r2SCAN meta-GGA gives a Ga atom (bonded to 4 O; 3.81 Å from the defect) at interstitial H (charge +1; as a hydroxyl; nearest metals Zn at 2.3 Å, Zn at 2.4 Å, Ga at 2.5 Å, Ga at 2.8 Å and In at 3.2 Å) in a-InGaZnO4 (cooling rate 270 K/ps) (remark: such values missed their lab check; a learned potential made the glass) a ⁷¹Ga NMR quadrupolar coupling parameter C_Q of -8.9 MHz and an asymmetry parameter η of the electric field gradient tensor of 0.27.